ordered In₁.₅Al₀.₅O₃ (R3) was studied in GGA-PBE, where its minimum optical phonon frequency ω_min at the Γ point (imaginary modes negative) equals 127.6 cm-1, its average high-frequency dielectric constant equals 4.664 and its polarization-averaged long-wavelength refractive index equals 2.160.
hexagonal-diamond Ge was studied in GFN1-xTB (tight binding), where its minimum optical phonon frequency ω_min at the Γ point (imaginary modes negative) equals 49.04 cm-1.
Within MACE-MPA-0 (machine-learned potential), ZnSiN2 (R-3m) is found to have a minimum optical phonon frequency ω_min at the Γ point (imaginary modes negative) of -94.14 cm-1.
Al₅Rh₄Co (P4/m) was studied in PET-OMat-S (machine-learned potential), where its minimum optical phonon frequency ω_min at the Γ point (imaginary modes negative) equals 132.0 cm-1.
Within r2SCAN meta-GGA, a nanosheet of Sn₂GeMgO₄ is found to have a minimum optical phonon frequency ω_min at the Γ point (imaginary modes negative) of -115.0 cm-1.
WGe2 (I4/mmm) was studied in PET-OMAD-S (machine-learned potential), where its minimum optical phonon frequency ω_min at the Γ point (imaginary modes negative) equals 167.1 cm-1.
Within PET-OMat-S (machine-learned potential), MgHgZn2Te4 (P-4m2) is found to have a minimum optical phonon frequency ω_min at the Γ point (imaginary modes negative) of 29.12 cm-1.
Within PET-OMat-S (machine-learned potential), Al₆CuCo (P6̄m2) is found to have a minimum optical phonon frequency ω_min at the Γ point (imaginary modes negative) of -92.24 cm-1.
In₅BSbPAs₄ (Pm) was studied in PET-OMat-S (machine-learned potential), where its minimum optical phonon frequency ω_min at the Γ point (imaginary modes negative) equals -248.6 cm-1.
BN (Fmm2) (-1% axial strain in the [010] direction) was studied in DFT-LDA, where its minimum optical phonon frequency ω_min at the Γ point (imaginary modes negative) equals 757.5 cm-1.
Within r2SCAN meta-GGA, ZrNbN2 (P4/mmm) (-3.6% biaxial strain in the (110) plane) is found to have a minimum optical phonon frequency ω_min at the Γ point (imaginary modes negative) of 115.4 cm-1.
Within r2SCAN+rVV10, GeBi₄Te₇ (P3̄m1) is found to have a minimum optical phonon frequency ω_min at the Γ point (imaginary modes negative) of 11.59 cm-1.
wurtzite CdSe (ε_biax = +1.6% in the (0001) plane, all other strains zero) was studied in GGA-PBEsol, where its minimum optical phonon frequency ω_min at the Γ point (imaginary modes negative) equals 36.08 cm-1.
ZnCd₅S₅Se (P3m1) was studied in Stillinger-Weber (force field), where its minimum optical phonon frequency ω_min at the Γ point (imaginary modes negative) equals 42.31 cm-1.
Within MACE-MPA-0 (machine-learned potential), CsCl-type AlNi (+3.6% axial strain in the [001] direction) is found to have a minimum optical phonon frequency ω_min at the Γ point (imaginary modes negative) of 268.4 cm-1.
Within PET-MAD-S 1.6 (machine-learned potential), Ga₂In₄P₃As₃ (Cm) is found to have a minimum optical phonon frequency ω_min at the Γ point (imaginary modes negative) of 47.34 cm-1.
Within PET-OMat-S (machine-learned potential), a nanosheet of WSe₂ (biaxially strained in plane by +1%) is found to have a minimum optical phonon frequency ω_min at the Γ point (imaginary modes negative) of 166.6 cm-1.
Within PET-OMat-S (machine-learned potential), AlCaCuAs₂ (Pmmm) is found to have a minimum optical phonon frequency ω_min at the Γ point (imaginary modes negative) of -116.1 cm-1.
Within GGA-PBEsol, PbGe2C3 (P3m1) is found to have a minimum optical phonon frequency ω_min at the Γ point (imaginary modes negative) of 79.40 cm-1.
Within GGA-PBE, SnSiGe2 (P-4m2) (-3% uniaxial strain along [100], other dimensions held) is found to have a minimum optical phonon frequency ω_min at the Γ point (imaginary modes negative) of 65.66 cm-1.
CdMnBi2 (P4/nmm) was studied in PET-OMat-S (machine-learned potential) (remark: not the ground state), where its minimum optical phonon frequency ω_min at the Γ point (imaginary modes negative) equals -35.94 cm-1.
cubic MoBaO₃ was studied in PET-MAD-S 1.6 (machine-learned potential), where its minimum optical phonon frequency ω_min at the Γ point (imaginary modes negative) equals 144.9 cm-1.
CaCN₂ (R3̄m) was studied in MACE-MPA-0 (machine-learned potential), where its minimum optical phonon frequency ω_min at the Γ point (imaginary modes negative) equals 232.3 cm-1.
Within GGA-PBE, Ruddlesden-Popper PbBa₂O₄ (I4/mmm) is found to have a minimum optical phonon frequency ω_min at the Γ point (imaginary modes negative) of 59.58 cm-1, an average high-frequency dielectric constant of 5.188 and a polarization-averaged long-wavelength refractive index of 2.278.